DFT results

| Crystal | System | Theory | Remark | ¹⁷O NMR quadrupolar coupling parameter C_Q [MHz] |
|---|---|---|---|---|
| amorphous InGaZnO4 (cooled at 3 K/ps) | O atom (bonded to 1 In, 1 Ga and 1 Zn; 3.90 Å from the defect) at interstitial H (charge -1; as H on metal; nearest metals In at 1.8 Å, Ga at 2.1 Å, Ga at 2.6 Å, Ga at 2.8 Å and Ga at 2.8 Å) | HSE06 on r2SCAN geometries | such values missed their lab check; a learned potential made the glass; usually not the lowest form at this charge; includes a lasting rearrangement of the glass | 4.02 |